## zirconium niobium telluride ZrNbTe4 (C2/m, no. 12), 2D slab, 1 layer
HSEsol results
theoretical E_gap: 0.00 eV

## CuZrP2 (P4/nmm)
PBEsol results
bulk modulus K: 151 GPa

## barium strontium bismuth oxide Ba2Sr4Bi3O2 (I4/mmm, no. 139), (101) surface, 14.9 Å film
SCAN+rVV10 results
workfunction: 2.92 eV

## calcium lanthanum ruthenium oxide Ca2LaRuO6 (Pc, no. 7)
TM results
remark: not the ground state
theoretical largest spacing between adjacent energy levels near the Fermi level: 0.653 eV
theoretical HOMO-LUMO gap: 0.653 eV